Within scalar-relativistic r²SCAN, an isolated pair of neutral F and Ga atoms (lowest electronic state found, head-on collision, by centre-of-mass energy) (remark: not checked against measurements) is found to have an apsis of the collision at 1000 eV of 0.4079 angstrom and an apsis of the collision at 3000 eV of 0.2651 angstrom. Within scalar-relativistic MP2, a neutral Y atom interacting with a neutral Cs atom in vacuum (lowest-energy state found, zero impact parameter, as a function of c.m. collision energy) (remark: not checked against measurements; less sure, as one determinant describes the pair poorly) is found to have an apsis of the collision at 1 eV of 2.756 angstrom and an apsis of the collision at 3 eV of 2.350 angstrom. Within scalar-relativistic CCSD(T), a neutral He atom interacting with a neutral Se atom in vacuum (lowest-energy state found, zero impact parameter, as a function of c.m. collision energy) (remark: not checked against measurements) is found to have an apsis of the collision at 1000 eV of 0.2336 angstrom and an apsis of the collision at 3000 eV of 0.1336 angstrom. a neutral Mn atom interacting with a neutral Hg atom in vacuum (lowest-energy state found, zero impact parameter, as a function of c.m. collision energy) was studied in scalar-relativistic LDA (remark: not checked against measurements), where its apsis of the collision at 1000 eV equals 0.652 angstrom and its apsis of the collision at 3000 eV equals 0.4719 angstrom. a neutral Si atom interacting with a neutral Cu atom in vacuum (lowest-energy state found, zero impact parameter, as a function of c.m. collision energy) was studied in scalar-relativistic MP2 (remark: not checked against measurements), where its apsis of the collision at 1000 eV equals 0.4616 angstrom and its apsis of the collision at 3000 eV equals 0.3078 angstrom. Within scalar-relativistic r²SCAN, an isolated pair of neutral P and Sr atoms (lowest electronic state found, head-on collision, by centre-of-mass energy) (remark: not checked against measurements) is found to have an apsis of the collision at 1000 eV of 0.523 angstrom and an apsis of the collision at 3000 eV of 0.3458 angstrom. a neutral Na atom interacting with a neutral Rb atom in vacuum (lowest-energy state found, zero impact parameter, as a function of c.m. collision energy) was studied in scalar-relativistic ωB97M-V (remark: not checked against measurements), where its apsis of the collision at 1000 eV equals 0.4727 angstrom and its apsis of the collision at 3000 eV equals 0.3087 angstrom. an isolated pair of neutral Te and Hg atoms (lowest electronic state found, head-on collision, by centre-of-mass energy) was studied in scalar-relativistic r²SCAN (remark: not checked against measurements), where its apsis of the collision at 1 eV equals 2.183 angstrom, its apsis of the collision at 3 eV equals 2.028 angstrom, its apsis of the collision at 10 eV equals 1.803 angstrom, its apsis of the collision at 30 eV equals 1.562 angstrom, its apsis of the collision at 100 eV equals 1.284 angstrom and its apsis of the collision at 300 eV equals 1.037 angstrom. Within scalar-relativistic ωB97M-V, a neutral Be atom interacting with a neutral Ta atom in vacuum (lowest-energy state found, zero impact parameter, as a function of c.m. collision energy) (remark: not checked against measurements; lacks spin-orbit coupling, which matters here) is found to have an apsis of the collision at 1 eV of 1.841 angstrom, an apsis of the collision at 3 eV of 1.615 angstrom, an apsis of the collision at 10 eV of 1.304 angstrom, an apsis of the collision at 30 eV of 1.042 angstrom and an apsis of the collision at 100 eV of 0.792 angstrom. Within scalar-relativistic LDA, a neutral Li atom interacting with a neutral Ga atom in vacuum (lowest-energy state found, zero impact parameter, as a function of c.m. collision energy) (remark: not checked against measurements) is found to have an apsis of the collision at 1000 eV of 0.2686 angstrom and an apsis of the collision at 3000 eV of 0.1596 angstrom. Within scalar-relativistic r²SCAN, an isolated pair of neutral O and Ne atoms (lowest electronic state found, head-on collision, by centre-of-mass energy) (remark: not checked against measurements) is found to have an apsis of the collision at 1 eV of 1.743 angstrom, an apsis of the collision at 3 eV of 1.497 angstrom, an apsis of the collision at 10 eV of 1.080 angstrom, an apsis of the collision at 30 eV of 0.843 angstrom, an apsis of the collision at 100 eV of 0.628 angstrom and an apsis of the collision at 300 eV of 0.4512 angstrom. a neutral Mg atom interacting with a neutral Bi atom in vacuum (lowest-energy state found, zero impact parameter, as a function of c.m. collision energy) was studied in scalar-relativistic Hartree-Fock (remark: not checked against measurements), where its apsis of the collision at 300 eV equals 0.821 angstrom, its apsis of the collision at 1000 eV equals 0.571 angstrom and its apsis of the collision at 3000 eV equals 0.3944 angstrom. Within scalar-relativistic MP2, a neutral Ni atom interacting with a neutral Ta atom in vacuum (lowest-energy state found, zero impact parameter, as a function of c.m. collision energy) (remark: not checked against measurements; lacks spin-orbit coupling, which matters here; less sure, as one determinant describes the pair poorly) is found to have an apsis of the collision at 100 eV of 1.048 angstrom. a neutral Ag atom interacting with a neutral Bi atom in vacuum (lowest-energy state found, zero impact parameter, as a function of c.m. collision energy) was studied in scalar-relativistic LDA (remark: not checked against measurements; lacks spin-orbit coupling, which matters here), where its apsis of the collision at 1 eV equals 2.019 angstrom, its apsis of the collision at 3 eV equals 1.927 angstrom, its apsis of the collision at 10 eV equals 1.753 angstrom, its apsis of the collision at 30 eV equals 1.539 angstrom and its apsis of the collision at 100 eV equals 1.274 angstrom. an isolated pair of neutral Si and Se atoms (lowest electronic state found, head-on collision, by centre-of-mass energy) was studied in scalar-relativistic CCSD(T) (remark: not checked against measurements), where its apsis of the collision at 1 eV equals 1.577 angstrom, its apsis of the collision at 3 eV equals 1.530 angstrom, its apsis of the collision at 10 eV equals 1.413 angstrom, its apsis of the collision at 30 eV equals 1.228 angstrom, its apsis of the collision at 100 eV equals 0.950 angstrom and its apsis of the collision at 300 eV equals 0.710 angstrom. Within scalar-relativistic Hartree-Fock, a neutral Kr atom interacting with a neutral Sr atom in vacuum (lowest-energy state found, zero impact parameter, as a function of c.m. collision energy) (remark: not checked against measurements) is found to have an apsis of the collision at 1000 eV of 0.630 angstrom and an apsis of the collision at 3000 eV of 0.4472 angstrom.